{"compound": "M-NdTaO₄", "method": "hybrid DFT (HSE06)", "remark": "4f levels left out", "computed min. direct gap [eV]": 5.87}
{"compound": "Ba₂PCl", "space_group": "R3̄m, rhombohedral", "method": "DFT (r2SCAN)", "pressure dependence of the mean index of refraction d⟨n⟩/dP [10⁻³ per GPa]": 33.06, "stress-optical constant C_max [per TPa]": 16.53, "highest AO figure of merit for longitudinal acoustic waves [10⁻¹⁵ s³/kg]": 70.15, "largest Brillouin scattering figure of merit n⁷p²/ρv [10⁻⁹ m² s/kg]": 1139.5}
{"compound": "Ag₅Au₃S₄", "space_group": "R3̄m, rhombohedral", "method": "r²SCAN, of the electrons alone, at long wavelengths", "real part of the refractive index": 3.022, "optical birefringence": 0.002}
{"compound": "Bi2Ti4O11", "space_group": "C2/c", "method": "hybrid DFT (HSE06)", "static dielectric constant κ": 49.2, "lab value": "static permittivity = 51 (microwave dielectric ceramic)"}
{"compound": "Al", "space_group": "P-3m1", "method": "DFT (r2SCAN)", "theoretical density [g/cm^3]": 2.79, "ΔE vs. competing phases [meV per atom]": 15, "DOS at the Fermi level [per eV per atom]": 0.37, "lab value": "Al (phase not stated): density = 2.7 g/cm³ (4.2 K, 99.7% purity)"}
{"compound": "GdCo₃B₂", "space_group": "P6/mmm, hexagonal", "method": "PBEsol, Reuss's bound at 300 K", "Reuss-averaged bulk modulus at 300 K (PBEsol) [GPa]": 213.9}
{"compound": "ScFeGe", "space_group": "P6̄2m, hexagonal", "method": "DFT (r2SCAN)", "theoretical density [g/cm^3]": 5.87, "ΔE vs. competing phases [meV per atom]": 23, "energy of cohesion [eV per atom]": 4.76, "DOS at the Fermi level [per eV per atom]": 0.24}
{"compound": "Y₂C₂S", "space_group": "C2/m, monoclinic", "method": "r²SCAN+rVV10", "theoretical density [g/cm^3]": 4.63, "ΔE vs. competing phases [meV per atom]": 5, "energy of cohesion [eV per atom]": 6.69, "DOS at the Fermi level [per eV per atom]": 0.25}
{"compound": "Sr₂AsCl", "space_group": "I4₁/amd, tetragonal", "method": "DFT (r2SCAN)", "magnetic moment [μ_B/atom]": 0.00}
{"compound": "HgSb₂S₄", "space_group": "C2/m, monoclinic", "method": "DFT (r2SCAN)", "magnetic moment [μ_B/atom]": 0.00}
{"compound": "RhHfTe", "space_group": "F4̄3m, cubic", "method": "a learned potential, on a structure that the potential relaxed and DFT didn't", "MLIP-relaxed volume (no DFT relaxation) [Å^3/atom]": 20.80, "MLIP formation energy (MLIP-relaxed structure, no DFT relaxation) [eV per atom]": -0.628, "ΔE_MLIP vs. competing phases (MLIP-relaxed, not DFT-relaxed) [meV per atom]": 303}
{"compound": "ZrH₃", "space_group": "Pm3̄n, cubic", "method": "DFT (r2SCAN)", "heat of formation [eV per atom]": -0.40}
{"compound": "Ga2Hf5N3", "space_group": "R-3m", "method": "time-dependent LDA", "energy of the dominant peak in the electron energy-loss spectrum from time-dependent DFT [eV]": 19.5}
{"compound": "ThTaN3", "space_group": "R-3c", "method": "DFT (r2SCAN)", "heat of formation [eV per atom]": -1.68}
{"compound": "Cs₂Pb₂O₃", "space_group": "I2₁3, cubic", "method": "r²SCAN+rVV10", "magnetic moment [μ_B/atom]": 0.00}
{"compound": "SrSc₂S₄", "space_group": "Pnma, orthorhombic", "system": "temperature: 300, mass of: Sr, mass: 40.0", "method": "Boltzmann equation in r²SCAN, with Sr's mass set to 40", "κ_l,avg (300 K, BTE, r2SCAN, mass of one element modified) [W/mK]": 4.88, "largest principal value of the r2SCAN BTE lattice thermal conductivity tensor at 300 K with the mass of one element artificially altered [W/mK]": 7.75, "lattice thermal conductivity along the least conductive direction at 300 K (BTE, r2SCAN, one element's atomic mass modified) [W/mK]": 3.27, "κ_lat anisotropy ratio (max/min) at 300 K from the r2SCAN phonon BTE with mass substitution on a single element": 2.37, "mean phonon thermal conductivity of the isotopically pure crystal at 300 K from the Boltzmann transport equation in r2SCAN, with the mass of one element altered [W/mK]": 4.92, "mean relative phonon linewidth at 300 K (BTE, r2SCAN, one element's mass changed) [%]": 1.1}